Simulation summary

B3LYP-D4/C-PCM predicts that the second transition state in the aqueous oxidation of the Si-Si bond of SiF3-SiH2CH3 (a cluster model of carbon-doped silicon) by peracetic acid (3 further explicit waters, etchant at 1 mol/L, multistep oxidation; at this point: Si-O forms, Si-Si breaks, O-O breaks and H transfer) has an internuclear distance of the scissile Si–Si bond to the leaving group of 2.427 Å and a magnitude of the imaginary vibrational frequency of 459 cm⁻¹. ωB97X-D3(BJ) predicts that the oxidative addition reaction Ru(CH2CHCH2)2 + Si2H6 → Ru(CH2CHCH2)2(SiH3)2 in the gas phase has a cleaved Si-Si bond distance in the product of 2.99 Å, a Mayer bond index of the former Si–Si bond in the product of 0.11, a bond length of the shorter of the newly formed Ru-Si bonds in the product of 2.31 Å, a Mayer BO of the shorter new Ru-Si bond in the product of 0.98, a Ru-Si distance of the longer new bond in the product of 2.35 Å and a longer new Ru-Si bond in the product, Mayer bond order of 0.82.